DFT results

We ran rev-vdW-DF2 on the dissociation of adsorbed Al(C₂H₅)₂(acac) into adsorbed Al(C₂H₅)₂ and adsorbed acac on Al/Co-terminated CoAl(110) (acac: acetylacetonate) (remark: the program warned about an electronic state; DFT didn't follow the whole path) and found that its stretched Al-O bond length in the TS geometry (bond breaking) is 1.90 Å, its imaginary frequency of the transition state (magnitude, rigid slab) is 70 1/cm, its net Bader charge of the adsorbate at the transition state is -1.09 e and its zero-point energy contribution to the forward activation barrier is 0.00 eV.
We ran HSE06 on a-Al₂O₃/a-InGa₃Zn₂O₈ interface with a nearby oxygen vacancy (2.3 Å into the amorphous InGa3Zn2O8 from interface 2, total charge 0, reaction: the O vacancy + H2 → 2 H on its cations) (remark: one path at one site in one model; not checked against measurements) and found that its final-state energy relative to the isolated neutral site and gas-phase H₂ is 0.05 eV.